{"formula": "InZnY", "sg": "#194", "xc": "r²SCAN", "E_f [eV/atom]": -0.56}
{"formula": "Sr12Ag2InGa", "sg": "Cmmm", "xc": "GGA-PBEsol", "E_f [eV/atom]": -0.16}